DFT results

[transition-state theory on HSE06-D3(BJ)//r²SCAN+rVV10] amorphous SiO2 with 4.1 OH per 100 Å² of surface, reaction O-H* + MoCl5 → O-MoCl4* + HCl at a full inhibitor layer of methanesulfonic acid (bound by MeSO3H + OH* → CH3SO3* + H2O; 3.4 per nm²), less one molecule per cell,, 1.45 nm² cell, gas at 10 Pa (remark: not checked against measurements; an unconfirmed saddle; one patch of a glass that a learned potential made; the slab has a lower form; with estimated vibrations): log10 of the forward rate constant from the adsorbed state (s⁻¹) at 400 °C = -0.6
[r²SCAN+rVV10] bare WC(0001), ending in W, etch step SF6(g) → 3 F (each on 1 W) + SF3 (near the surface, with no covalent bond to it), where the SF3 is held as a cation (SF6 breaking its S-F bond), 0.88 nm² cell (remark: not checked against measurements): Ea from the adsorbed state = 0.19 eV, ETS − E_separated reactants = -0.10 eV, reverse activation energy = 3.49 eV, overall activation energy, taken as the largest climb from any state to a later one = 0.19 eV